Calculated properties

Task: estimate the r2SCAN result for Ca2SnGeTe4 (Cm).
Answer: ΔH_f -1.02 eV per atom